{"compound": "titanium niobium bismuth oxide glass (Nb/(Ti+Nb+Bi) = 0.19, Bi/(Ti+Nb+Bi) = 0.12)", "method": "r2SCAN with HSE06's shift", "remark": "a learned potential made the glass", "theoretical Tauc gap [eV]": 3.88, "refractive index at 633 nm": 2.396}
{"compound": "silicon boron phosphorus oxide glass (B/(Si+B+P) = 0.33, P/(Si+B+P) = 0.05)", "method": "r2SCAN with HSE06's shift", "remark": "a learned potential made the glass", "theoretical Tauc gap [eV]": 8.17, "refractive index at 633 nm": 1.457}
{"compound": "boron sodium phosphorus oxide glass (Na/(B+Na+P) = 0.17, P/(B+Na+P) = 0.15)", "method": "r2SCAN with HSE06's shift", "remark": "a learned potential made the glass", "theoretical Tauc gap [eV]": 7.50, "refractive index at 633 nm": 1.514}
{"compound": "hafnium tantalum silicon zirconium oxide glass (Ta/(Hf+Ta+Si+Zr) = 0.29, Si/(Hf+Ta+Si+Zr) = 0.16, Zr/(Hf+Ta+Si+Zr) = 0.15)", "method": "r2SCAN with HSE06's shift", "remark": "a learned potential made the glass", "theoretical Tauc gap [eV]": 4.95, "refractive index at 633 nm": 2.028}
{"compound": "boron silicon germanium oxide glass (Si/(B+Si+Ge) = 0.22, Ge/(B+Si+Ge) = 0.16)", "method": "r2SCAN with HSE06's shift", "remark": "a learned potential made the glass", "theoretical Tauc gap [eV]": 6.50, "refractive index at 633 nm": 1.489}
{"compound": "silicon boron sodium zirconium oxide glass (B/(Si+B+Na+Zr) = 0.19, Na/(Si+B+Na+Zr) = 0.18, Zr/(Si+B+Na+Zr) = 0.1)", "method": "r2SCAN with HSE06's shift", "remark": "a learned potential made the glass", "theoretical Tauc gap [eV]": 6.26, "refractive index at 633 nm": 1.541}
{"compound": "niobium hafnium lanthanum aluminum oxide glass (Hf/(Nb+Hf+La+Al) = 0.23, La/(Nb+Hf+La+Al) = 0.19, Al/(Nb+Hf+La+Al) = 0.08)", "method": "r2SCAN with HSE06's shift", "remark": "a learned potential made the glass", "theoretical Tauc gap [eV]": 4.47, "refractive index at 633 nm": 2.087}
{"compound": "SiON glass (38.7 at.% Si, 29.4 at.% O and 31.9 at.% N)", "method": "r2SCAN with HSE06's shift", "remark": "a learned potential made the glass", "theoretical Tauc gap [eV]": 5.01, "refractive index at 633 nm": 1.784}
{"compound": "Zr-Hf-Ti-O glass (cation ratio Zr:Hf:Ti = 58:31:11)", "method": "r2SCAN with HSE06's shift", "remark": "a learned potential made the glass", "theoretical Tauc gap [eV]": 4.45, "refractive index at 633 nm": 2.185}
{"compound": "amorphous Ta95Ge5 oxide", "method": "r2SCAN with HSE06's shift", "remark": "a learned potential made the glass", "theoretical Tauc gap [eV]": 4.63, "refractive index at 633 nm": 2.067}
{"compound": "lanthanum titanium oxide glass (Ti/(La+Ti) = 0.43)", "method": "r2SCAN with HSE06's shift", "remark": "a learned potential made the glass", "theoretical Tauc gap [eV]": 4.64, "refractive index at 633 nm": 2.137}
{"compound": "Se-Si-In glass (14 at.% Si and 7 at.% In, balance Se)", "method": "r2SCAN with HSE06's shift", "remark": "a learned potential made the glass; this method failed a lab check: Tauc gap, between like materials", "theoretical Tauc gap [eV]": 1.49}
{"compound": "SiYCaON glass (20.4 at.% Si, 14.9 at.% Y, 3.9 at.% Ca, 48.7 at.% O and 12.2 at.% N)", "method": "r2SCAN with HSE06's shift", "remark": "a learned potential made the glass", "theoretical Tauc gap [eV]": 4.90, "refractive index at 633 nm": 1.821}
{"compound": "Zr-Ti-O glass (cation ratio Zr:Ti = 71:29)", "method": "r2SCAN with HSE06's shift", "remark": "a learned potential made the glass", "theoretical Tauc gap [eV]": 4.37, "refractive index at 633 nm": 2.257}
{"compound": "aluminum lead oxide glass (Pb/(Al+Pb) = 0.28)", "method": "r2SCAN with HSE06's shift", "remark": "a learned potential made the glass", "theoretical Tauc gap [eV]": 3.72, "refractive index at 633 nm": 1.900}
{"compound": "amorphous Sb28Ge10Se57Te5", "method": "r2SCAN with HSE06's shift", "remark": "a learned potential made the glass; this method failed a lab check: Tauc gap, between like materials", "theoretical Tauc gap [eV]": 1.52}